First-principles data

At the ωB97M-V/SMD//B3LYP-D4 level, the first transition state in the aqueous cleavage of the Zn-O bond of Zn(OH)(H2O)2-OSn(OH)3 (a cluster model of an oxide of In, Ga, Zn or Sn, such as IGZO or ITO) by oxalic acid (3 further explicit waters, etchant at 1 mol/L, a path on which the metal first binds the new group; at this point: Zn-O forms) shows a Wiberg bond order (WBO) of the zinc–oxygen bond to the leaving group of 0.15 and a Wiberg bond index of the forming Zn–O bond of 0.04.
According to ωB97M-V/SMD//B3LYP-D4, the first intermediate in the aqueous cleavage of the Zn-O bond of Zn(OH)(H2O)2-OZn(OH)(H2O)2 (a cluster model of an oxide of In, Ga, Zn or Sn, such as IGZO or ITO) by oxalic acid (3 further explicit waters, etchant at 1 mol/L, a path on which the metal first binds the new group; at this point: with the bond whole and a new group other than water on the metal) has a Wiberg bond order (WBO) of the zinc–oxygen bond to the leaving group of 0.19.